Simulation summary

r²SCAN + spin-orbit coupling predicts that Ti$_{3}$Te (Pm$\bar{3}$m) has a magnetocrystalline anisotropy K of -0.10 MJ/m³ and a magnetocrystalline anisotropy energy of -0.015 meV per magnetic atom.
r²SCAN + spin-orbit coupling gives CoPt$_{6}$Cu (P4/mmm) a magnetocrystalline anisotropy K of 0.013 MJ/m³ and a magnetocrystalline anisotropy energy of 0.0096 meV per magnetic atom.
r²SCAN + spin-orbit coupling gives Mn$_{4}$GeAs$_{3}$ (Pmm2) a magnetocrystalline anisotropy K of 0.014 MJ/m³ and a magnetocrystalline anisotropy energy of 0.0031 meV per magnetic atom.
r²SCAN + spin-orbit coupling gives Hf$_{2}$FeRu (P4/mmm) a magnetocrystalline anisotropy K of -0.12 MJ/m³ and a magnetocrystalline anisotropy energy of -0.048 meV per magnetic atom.
r²SCAN + spin-orbit coupling gives MnRh$_{6}$Al$_{5}$ (Cmmm) a magnetocrystalline anisotropy K of 0.044 MJ/m³, a magnetocrystalline anisotropy energy of 0.044 meV per magnetic atom and a μ₀H_a of 0.32 T.
r²SCAN + spin-orbit coupling gives WFe$_{14}$Ge (Cmmm) a magnetocrystalline anisotropy K of 0.21 MJ/m³, a magnetocrystalline anisotropy energy of 0.018 meV per magnetic atom, a μ₀H_a of 0.26 T, a magnetic hardness parameter of 0.25 and a theoretical maximum energy product of 377 kJ/m³.
r²SCAN + spin-orbit coupling gives FeNi$_{6}$Pt$_{2}$ (C2/m) a magnetocrystalline anisotropy K of 1.70 MJ/m³, a magnetocrystalline anisotropy energy of 0.16 meV per magnetic atom, a μ₀H_a of 4.8 T, a magnetic hardness parameter of 1.65 and a theoretical maximum energy product of 157 kJ/m³.
r²SCAN + spin-orbit coupling gives Cr$_{5}$Ge$_{3}$C (P6$_{3}$/mcm) a magnetocrystalline anisotropy K of -0.27 MJ/m³ and a magnetocrystalline anisotropy energy of -0.040 meV per magnetic atom.